{"compound": "Si(100)-(2×1), with one OH and one H on each dimer, and every OH on the same side of the row", "system": "Cl atom (bonded to Si of the surface) of reacted BCl3 (split into BCl2HO (with OH from the slab, with no bond to the surface) and Cl (on Si)), coverage 0.85 per nm²", "method": "r2SCAN on r2SCAN+rVV10 geometries", "remark": "other products may be lower", "atoms-in-molecules (AIM) charge on Cl in the ground state [e]": -0.76, "final-state Bader charge of Cl, including the core-hole charge [e]": -0.03, "extra electrons in the adsorbate's Bader volumes with the core hole relative to the ground state (overestimate of charge transfer)": 0.23}
{"compound": "gas-phase dissociative ionization e⁻ + tBu-dad → (CH3)3CNCHCHN + tBu⁺ + 2 e⁻", "system": "parent molecule: 1,4-di-tert-butyl-1,4-diazabutadiene", "method": "B2GP-PLYP-D3(BJ)//ωB97X-D3(BJ)", "remark": "this method's mean absolute error is over its lab check's limit", "thermochemical threshold E_th(0 K) [eV]": 9.90}
{"compound": "Si4O5N2 in non-crystalline form", "system": "reaction Si-O + H2O → Si-OH + H-O of one molecule with one Si-O bond, one site selected for low final-state energy, d(Si–O) = 1.67 Å, ∠Si–O–Si = 91°, attacked Si with 3 O and 1 N neighbors, leaving O with 2 Si", "method": "PBE0-D3(BJ) on r2SCAN+rVV10 geometries", "remark": "a learned potential made the glass; the highest of 3 saddles", "calculated E_LUMO − E_HOMO at Γ for the TS cell [eV]": 6.16}
{"compound": "amorphous oxide with a metal composition of In:Ga:Zn = 1:3:6", "system": "Ga atom (bonded to 4 O; 2.83 Å from the defect) at an O vacancy holding one H (charge +1; as H on metal; the missing O was bonded to 1 Ga and 3 Zn; nearest metals Zn at 1.8 Å, Zn at 1.9 Å, Zn at 2.3 Å, Ga at 2.8 Å and Zn at 3.3 Å)", "method": "DFT-r2SCAN", "remark": "such values missed their lab check; a learned potential made the glass", "⁷¹Ga QCC (C_Q) [MHz]": 25.3, "asymmetry η_Q of the quadrupole coupling tensor": 0.89}
{"compound": "surface decomposition of SiH3F* to SiH2F* + H* on the Si termination of NbSi2(10-12)", "method": "harmonic transition-state theory on optB88-vdW//rev-vdW-DF2", "remark": "the same calculation in rev-vdW-DF2 missed its lab check on barriers", "log10(k_f/s⁻¹) at 200 °C": 12.8, "log10(k_f/s⁻¹) at 300 °C": 12.9, "log10(k_f/s⁻¹) at 400 °C": 13.0, "log10 of the reverse reaction rate per site in s⁻¹ at unit coverages and 300 °C": 9.1, "reactive sticking coefficient at 300 °C (log10)": 0.0}
{"compound": "CH2CHCH2 adsorbed on Co/Si-terminated CoSi(100) precovered with 12.8 Si per nm²", "system": "1.17 nm² cell", "method": "optB88-vdW//rev-vdW-DF2", "remark": "the same calculation in rev-vdW-DF2 missed its lab check on clean surfaces; the surface itself rearranges", "formation energy ΔE_f with respect to gaseous CH4 and H2 [eV]": 1.88, "change in adsorption energy relative to the clean surface (positive = weaker binding) [eV]": 0.05}
{"compound": "pristine Ru(0001)", "system": "reaction [C2H3O2]* + HfI4 → I* + [C2H3O2]HfI3* at a full inhibitor layer of acetic acid (bound by AcOH → C2H3O2* + ½ H2; 7.6 per nm²), cell footprint 1.57 nm²", "method": "optB88-vdW//r2SCAN+rVV10", "remark": "not checked against measurements; a chelated product may be lower; a product has no bond to the surface, and might desorb", "ΔE_rxn (separated reactants → adsorbed products) [eV]": -1.51}
{"compound": "CuAl", "space_group": "C2/m", "system": "stoichiometric crystal, cell with β = 125°", "method": "PBEsol + transition-state theory with r2SCAN vibrations", "remark": "the same calculation in r2SCAN missed its lab check on diffusion in compounds; leaves out a mechanism that could be faster; a lower path may exist", "Arrhenius activation energy of the a-axis net-transport diffusion coefficient (not the tracer one) of Cu at 300 °C [eV]": 1.69, "log₁₀ of the a-axis Cu diffusivity for net mass transport (not the tracer diffusivity) in cm²/s at 100 °C": -23.8, "log₁₀ of the a-axis Cu diffusivity for net mass transport (not the tracer diffusivity) in cm²/s at 300 °C": -15.8, "log₁₀ of the a-axis Cu diffusivity for net mass transport (not the tracer diffusivity) in cm²/s at 400 °C": -13.6}
{"compound": "hexagonal Lu-Pd-In compound LuPdIn", "space_group": "P-62m", "system": "DFT-r2SCAN optimised crystal structure", "method": "LAK + Boltzmann transport with a constant relaxation time", "remark": "the same calculation in r2SCAN missed its lab check on Hall coefficients for a constant mean free path; the mean Hall coefficient's sign depends on the scattering that is assumed; so anisotropic that a polycrystal's value can lie far from the mean", "ordinary Hall coefficient R_0 at 295 K in a weak field parallel to a (negative for electron-like carriers) [×10⁻¹⁰ m³/C]": 1.18, "normal Hall coefficient at 295 K in a weak magnetic field parallel to c (negative for n-type conduction) [×10⁻¹⁰ m³/C]": 5.82, "low-field ordinary Hall constant at 295 K, averaged over field directions (positive if hole-like) [×10⁻¹⁰ m³/C]": 2.73}
{"compound": "SiHCl2(ads) → SiCl2(ads) + H(ads) on hexagonal MoSi2(10-11) (Si termination)", "method": "rev-vdW-DF2", "remark": "the saddle is mainly another motion than the bond's breaking", "Si-H bond length in the transition state (breaking bond) [Å]": 1.53, "rigid-slab imaginary frequency at the first-order saddle point, given as a positive number [cm⁻¹]": 17, "net Bader charge of the adsorbate at the transition state [e]": -0.33, "change in forward activation energy on including zero-point energy [eV]": -0.01}
{"compound": "gas-phase reaction Mo(NEt2)6 → Mo(NHEt)(NEt2)5 + C2H4", "method": "ωB97M(2)//PBE0-D3(BJ)", "remark": "not checked against measurements; the program warned about an electronic state; a species has a lower, rearranged form", "ΔH^‡(298 K), single step [kJ mol⁻¹]": 268.6}
{"compound": "Ti-doped polar orthorhombic Hf0.5Zr0.5O2 (Pca2₁) with Ti on 6.25% of cation sites", "system": "biaxially strained (-1%) (111) film, single Hf15Zr15Ti2O64 SQS, coherent polarization reversal by exchange of the polar and nonpolar spacer layers", "method": "DFT-PBEsol", "remark": "not checked against measurements", "E_reversed − E_initial (dopants fixed in place) [meV per formula unit]": -0.2, "P_sp (half the switching charge along c) [μC cm⁻²]": 57.0}
{"compound": "L12 Ni3Sn", "space_group": "Pm-3m", "system": "DFT-r2SCAN optimised crystal structure", "method": "LAK + Boltzmann transport with a constant mean free path", "remark": "the same calculation in r2SCAN missed its lab check; the mean Hall coefficient's sign depends on the scattering that is assumed", "weak-field ordinary Hall coefficient at 295 K [×10⁻¹⁰ m³/C]": 1.18}
{"compound": "amorphous In-Ga-Zn oxide (In:Ga:Zn = 3:1:2)", "system": "Ga atom (bonded to 4 O; 3.56 Å from the defect) at an O vacancy (charge 0; the missing O was bonded to 3 In; nearest metals In at 1.8 Å, In at 1.8 Å, In at 2.1 Å, Ga at 3.6 Å and Zn at 3.7 Å)", "method": "DFT-r2SCAN", "remark": "not checked against measurements; a learned potential made the glass; with the core hole its sign may differ", "initial-state Ga 1s core-level binding energy shift relative to the Ga average in the defect-free film [eV]": -0.10, "initial-state gallium 1s core-electron binding energy minus that of the same atom without the defect [eV]": -0.05}
{"compound": "low-density non-crystalline InGaZnO4 (mass density 5.24 g/cm³)", "system": "Ga atom (neighbours O at 1.81, 1.82, 1.87 and 1.92 Å; nearest metal Zn at 2.88 Å; 4.72 Å from the defect) at an O vacancy (charge +1; the missing O was bonded to 1 In, 1 Ga and 1 Zn; nearest metals In at 2.3 Å, Zn at 2.6 Å, Zn at 2.8 Å, Ga at 2.9 Å and In at 3.1 Å)", "method": "DFT-r2SCAN", "remark": "a learned potential made the glass; it may ionize in a larger cell; this form is never the stable one in HSE06", "atomic s spin population ρ_s in the PAW sphere [electrons]": 0.005, "spin-up minus spin-down p occupancy of the atom's PAW sphere [electrons]": 0.004, "on-site d spin population (PAW sphere) [electrons]": 0.001}
{"compound": "NH* → H* + N* on Ir(211)", "method": "harmonic transition-state theory on r2SCAN+rVV10//rev-vdW-DF2", "remark": "the same calculation in rev-vdW-DF2 missed its lab check on barriers", "log10(k_f/s⁻¹) at 200 °C": 2.4, "log10(k_f/s⁻¹) at 300 °C": 4.2, "log10(k_f/s⁻¹) at 400 °C": 5.5, "log10 of the reverse reaction rate per site in s⁻¹ at unit coverages and 300 °C": 1.3}
{"compound": "interstitial oxygen in amorphous gallium zinc oxide (Ga:Zn = 1:2)", "system": "site relaxing to an O–O peroxide dimer in the 0 charge state, with neighbors Ga at 1.95 Å and Zn at 2.07 and 2.25 Å on one end, Zn at 2.07 and 2.09 Å on the other", "method": "DFT-r2SCAN", "remark": "a learned potential made the glass; not checked against measurements, and a related check on crystals missed; the RPA puts such levels lower in energy; one site in one model", "trap depth E_c − E_t (0/2-) [eV]": 1.23}
{"compound": "gas-phase ligand exchange Cu(Me-amd) + Zn(C2H5)2 → Cu(C2H5) + Zn(Me-amd)(C2H5)", "system": "Me-amd: N,N'-dimethylacetamidinate", "method": "collision-limit rate theory on r2SCAN-D4//ωB97X-D3(BJ)", "remark": "not checked against measurements; no saddle was found, and the real rate may be far lower; the pair may be trapped as a complex", "upper bound on log10(k_∞/cm³ molecule⁻¹ s⁻¹) at 100 °C": -9.6, "upper bound on log10(k_∞/cm³ molecule⁻¹ s⁻¹) at 200 °C": -9.5, "upper bound on log10(k_∞/cm³ molecule⁻¹ s⁻¹) at 300 °C": -9.5, "upper bound on log10(k_∞/cm³ molecule⁻¹ s⁻¹) at 400 °C": -9.4}
{"compound": "amorphous Si3N4 with 4.3 NH2 and 4.3 NH per 100 Å² of surface", "system": "reaction W(CO)6 → W(CO)5* + CO, 10 Pa gas pressure, 1.16 nm² cell", "method": "transition-state theory on HSE06-D3(BJ)//r2SCAN+rVV10", "remark": "not checked against measurements; its edge-sharing tetrahedra may be unusually reactive; one patch of a glass that a learned potential made; the slab has a lower form; with estimated vibrations", "log10(k_des/s⁻¹) of the gaseous product at 250 °C": 13.0}
{"compound": "amorphous SiO2 after drying, with 1.4 free OH/nm² and exposed, strained Si centers", "system": "Si atom (bonded to 2 N and 2 C) of intact adsorbed SiMe2(NMe2)2, coverage 0.69 × 10¹⁴ cm⁻²", "method": "r2SCAN+rVV10", "remark": "one small patch, and a learned potential made the glass; the surface is metastable, as it has a lower form", "shortest Si–N bond length [Å]": 1.71, "largest bond length d(Si–N) [Å]": 1.87, "shortest Si–C bond length [Å]": 1.84, "largest bond length d(Si–C) [Å]": 1.85, "z coordinate relative to the highest non-hydrogen atom of the slab without adsorbate [Å]": 1.0}
{"compound": "hexagonal La2O3", "space_group": "P-3m1", "system": "H–H complex (H(i)–H(i)), most favourable atomic arrangement for each defect charge", "method": "DFT-HSE06", "remark": "not checked against measurements", "minimum principal component of the elastic dipole tensor for q = 0 (positive = expansive) [eV]": 1.0, "intermediate principal elastic dipole component, charge 0 (sign convention: positive = expansive) [eV]": 2.9, "largest principal value of the elastic dipole tensor in charge state 0 (positive for lattice expansion) [eV]": 3.5}
{"compound": "an adlayer of CH3C on Ru/Si-terminated CsCl-type RuSi(110)", "system": "0.97 nm² cell", "method": "RPBE//rev-vdW-DF2", "remark": "not checked against measurements", "adsorbate formation energy averaged over the layer, 1.0 nm⁻², with chemical potentials set by CH4(g) and H2(g) [eV]": 2.69, "adsorbate formation energy averaged over the layer, 2.1 nm⁻², with chemical potentials set by CH4(g) and H2(g) [eV]": 2.69, "adsorbate formation energy averaged over the layer, 3.1 nm⁻², with chemical potentials set by CH4(g) and H2(g) [eV]": 2.74, "adsorbate formation energy averaged over the layer, 6.2 nm⁻², with chemical potentials set by CH4(g) and H2(g) [eV]": 2.81, "adsorbate formation energy averaged over the layer, 7.2 nm⁻², with chemical potentials set by CH4(g) and H2(g) [eV]": 2.87, "adsorbate formation energy averaged over the layer, 8.2 nm⁻², with chemical potentials set by CH4(g) and H2(g) [eV]": 3.04}
{"compound": "HfCp2Cl2 adsorbed on Mo(110), with half a layer of O in threefold hollows (2×1)", "system": "molecularly adsorbed at 0.89 per nm²", "method": "vdW-DF2", "remark": "not checked against measurements", "adsorption energy (negative if bound) [eV]": -1.12}
{"compound": "V2N", "space_group": "P-31m", "system": "H migration by the interstitial mechanism, no tunneling, in the fastest direction, within the (001) plane, under 1 bar of H2, as if the solution stayed dilute and no compound formed", "method": "PBEsol + harmonic transition-state theory on rescaled r2SCAN geometries and vibrations", "remark": "not checked against measurements; reaching this path from the most stable site may cost more; beyond the dilute limit, so only a formal value", "log10 permeability in atoms/(m·s) at 100 °C": 11.9, "log10 permeability in atoms/(m·s) at 400 °C": 15.0}
{"compound": "an isolated pair of neutral C and Fe atoms", "system": "lowest electronic state found, relative to the separate atoms", "method": "scalar-relativistic LDA", "remark": "not checked against measurements", "interatomic potential at 0.8 Å [eV]": 45.79, "interatomic potential at 0.9 Å [eV]": 22.44, "interatomic potential at 1 Å [eV]": 9.673, "interatomic potential at 1.1 Å [eV]": 2.143, "interatomic potential at 1.2 Å [eV]": -2.278, "interatomic potential at 1.3 Å [eV]": -4.736}
{"compound": "Si–Cr pair (neutral atoms, isolated)", "system": "lowest state found, referenced to the free atoms", "method": "scalar-relativistic Hartree-Fock", "remark": "not checked against measurements", "interatomic potential at 0.45 Å [eV]": 962.7, "interatomic potential at 0.5 Å [eV]": 717.3, "interatomic potential at 0.6 Å [eV]": 429.2, "interatomic potential at 0.7 Å [eV]": 272.6, "interatomic potential at 0.8 Å [eV]": 174.6, "interatomic potential at 0.9 Å [eV]": 108.7}
{"compound": "a-HfO2 (6.7 OH/nm²)", "system": "reaction OH* + EtSH → SEt* + H2O (EtSH = ethanethiol), 10 Pa gas pressure, 1.19 nm² cell", "method": "transition-state theory on rev-vdW-DF2//r2SCAN+rVV10", "remark": "this method missed its lab check on sticking probabilities; an approximate top, which may be no true saddle; one patch of a glass that a learned potential made", "log10(net TOF / s⁻¹) at 150 °C, without competing reactions": 1.2, "log10(net TOF / s⁻¹) at 250 °C, without competing reactions": 1.7, "log10(net TOF / s⁻¹) at 350 °C, without competing reactions": 1.9, "log10(net TOF / s⁻¹) at 450 °C, without competing reactions": 2.0}
{"compound": "gaseous YBr2(NH2)", "system": "name: amidodibromoyttrium", "method": "ωB97X-D3(BJ)", "q_Hirshfeld(Y) [e]": 0.82, "Hirshfeld charge per Br atom [e]": -0.29, "Hirshfeld charge of the amido ligand [e]": -0.23}
{"compound": "hydroxylated monoclinic ZrO2 (-111) surface with a bridging OH density of 4.5 nm⁻²", "system": "reaction O-[C3H9Si]* + Zr(NMe2)4 → O-Zr(NMe2)3* + [C3H9Si]NMe2 (Zr(NMe2)4 = tetrakis(dimethylamido)zirconium) at a full inhibitor layer of (dimethylamino)trimethylsilane (bound by SiMe3(NMe2) + H* → SiC3H9* + C2H7N; 3.0 per nm²), less one molecule per cell,, cell footprint 1.33 nm²", "method": "ωB97M-V//r2SCAN+rVV10", "remark": "not checked against measurements; the top may be a constrained point on the way into the layer", "transition-state energy relative to the separated reactants [eV]": 0.16}
{"compound": "SiH3 on the TiN(111) surface passivated by a complete layer of NH where the next N layer would be", "system": "molecularly adsorbed at 1.08 per nm²", "method": "rev-vdW-DF2", "remark": "not checked against measurements; an idealized termination", "adsorption energy (negative if bound) [eV]": -1.86}
{"compound": "a 4-layer stack of MoS2 in AbA BcB CbC BcB stacking", "system": "sites lettered from the bottom, anions in capitals", "method": "rev-vdW-DF2 with spin-orbit coupling", "remark": "not checked against measurements", "layer 1 contribution to the CBM (layers counted from the bottom) [%]": 21, "layer 2 contribution to the CBM (layers counted from the bottom) [%]": 36, "layer 3 contribution to the CBM (layers counted from the bottom) [%]": 30, "layer 4 contribution to the CBM (layers counted from the bottom) [%]": 14}
{"compound": "amorphous oxide with a metal composition of In:Ga:Zn = 4:1:1", "system": "O atom (neighbours Ga at 1.90 Å (which has 4 O), In at 2.15 Å (5 O), In at 2.26 Å (5 O), In at 2.30 Å (6 O); 3.95 Å from the defect) at an O vacancy holding one H (charge +1; as H on metal; the missing O was bonded to 2 In, 1 Ga and 1 Zn; nearest metals In at 2.1 Å, Ga at 2.1 Å, In at 2.2 Å, Zn at 2.4 Å and Zn at 3.4 Å)", "method": "LAK on r2SCAN geometries", "remark": "such values missed their lab check; a learned potential made the glass", "C_Q(¹⁷O) [MHz]": -2.67, "asymmetry η_Q of the quadrupole coupling tensor": 0.82}